First-principles data

| crystal | symmetry | method | calculated band gap Eg [eV] |
|---|---|---|---|
| cubic CaO8SrY4 | F-43m, no. 216 | DFT-LDA | 4.08 |